We ran r²SCAN+rVV10 on interstitial F in α-GeTe (R3m) and found that its distance between F and its nearest neighbor Ge in the +1 charge state is 1.91 Å.
When an interstitial fluorine atom (F_i) in Ge4Se3S (P-1) (an ordered alloy) is calculated with r²SCAN+rVV10, the distance between F and its nearest neighbor Ge in the +1 charge state is 1.79 Å and the distance between F and its nearest neighbor Ge in the -1 charge state is 2.19 Å.